First-principles data

formula  space group  theory  volume [Å3/atom]
ordered CuBSe0.5S1.5  C2  r²SCAN+rVV10  14.6